[ωB97M-V//r2SCAN+rVV10] InMe3 adsorbed on GaN(10-10), with one OH on each top Ga and one H on each top N, coverage 1.01 per nm², reacted: split into InC2H7O (with OH from the surface, on O) and CH3 (on Ga), 1 In-C bond opened (remark: not checked against measurements; other products may be lower): energy change on reactive adsorption of the gas-phase molecule (negative if exothermic) = -1.36 eV
[DFT-r2SCAN] an extra Sn atom in amorphous Ni60Nb40, relaxed from the largest voids, mean over sites (remark: not checked against measurements; a learned potential made the glass; other atoms move most in some hops): E_sol(TS) of the lowest-barrier hop, ref. bulk Sn = 1.93 eV
[DFT-r2SCAN] GeTe (germanium telluride) (R3m), polar rhombohedral, tensile loading along [10-1-1] with the other five stress components relaxed: small-strain Young's modulus = 38 GPa
[transition-state theory on RPBE//r2SCAN+rVV10] OH-terminated amorphous Ta2O5 (4.7 OH/nm²), reaction O-Ta(NtBu)(NEt2)2* + H2O → O-Ta(NtBu)(NEt2)(OH)* + HNEt2 (co-reactant's ligand exchange; following O-H* + Ta(NtBu)(NEt2)3 → O-Ta(NtBu)(NEt2)2* + HNEt2; the grafted Ta is bonded to one O of the surface), A = 1.27 nm² per surface cell (remark: r2SCAN+rVV10 missed its lab check on barriers; one patch of a glass that a learned potential made; the starting surface has a lower form): log10(rate/s⁻¹) per free site from the gas at 1 Torr, 300 °C = 2.9, log10(rate/s⁻¹) per free site from the gas at 1 Torr, 400 °C = 2.8, log10(k/s⁻¹) from the adsorbed state at 100 °C = 10.6, log10(k/s⁻¹) from the adsorbed state at 200 °C = 11.1, log10(k/s⁻¹) from the adsorbed state at 300 °C = 11.5, log10(k/s⁻¹) from the adsorbed state at 400 °C = 11.7
[PBEsol on HSE06 geometries] C (carbon) (Fd-3m), defect pair of a substitutional magnesium dopant and a substitutional tin dopant, spin-1/2 center with charge +1, near-Cs symmetry: summed spin population Σρ(C) = 0.96 electrons, summed spin population Σρ(Mg) = 0.02 electrons, summed spin population Σρ(Sn) = 0.02 electrons
[LAK on r2SCAN geometries] InAlP2 (P-4m2) with Sn on 3.12% of the Al sites (3.4×10²⁰ cm⁻³), ordered alloy, periodic array of neutral dopants, at the undoped r2SCAN lattice, no spin-orbit coupling (remark: not checked against measurements): computed first moment of the majority-spin Sn s-derived in-gap band, measured from the VBM = 2.05 eV, computed minimum energy of the majority-spin Sn s impurity band in the band gap, measured from the valence-band edge = 1.85 eV, computed majority-spin Sn s gap-level top, E − E_VBM = 2.12 eV, filling of the majority-spin tin s level in the gap = 99 %, Sn site projection of the spin-majority Sn s-derived gap state = 30 %
[HISS] Ga dangling bond with three N back-bonds and added SH near the SiO2 interface on the polar faces of Al0.25Ga0.75N, 0.6 Å from interface 1 on the Al0.25Ga0.75N side, metal-face Al0.25Ga0.75N(0001) in contact with SiO2 (remark: one site in one model; the site was built around H, so may be tight; a lower structure may be missing; the passivant also bonds to other atoms; a nearby site is lower; a lower state of another sort isn't counted; its depth differs with its charge; not checked against measurements): passivation reaction energy (negative if exothermic) exchanging atoms with orthorhombic S8 and H2 molecules (Fermi level at mid-gap of Al0.25Ga0.75N) = -0.25 eV, passivation reaction energy (negative if exothermic) from H2S, releasing 1/2 H2, Fermi level at mid-gap of Al0.25Ga0.75N = 0.25 eV
[r2SCAN ΔSCF on r2SCAN+rVV10 geometries] hydroxyl-terminated wurtzite ZnO(0001) with bridging OH at a surface density of 5.6 nm⁻², surface Zn atom (bonded to 3 O, and to S of the adsorbate; 1.4 Å below the adsorbate-free surface's top heavy atom) beside intact adsorbed H2S, adsorption density 0.92 nm⁻² (remark: its lab check passed, but had no case like this; the slab has an unscreened polarization field; the slab's own field lowers the top's lines by roughly 0.2 eV against the substrate's; at best metastable, as a reacted form is lower; a bond of the surface opens): Zn 2p3/2 binding energy shift relative to the substrate peak = 0.45 eV, initial-state Zn 2p3/2 chemical shift referenced to the substrate signal = 0.52 eV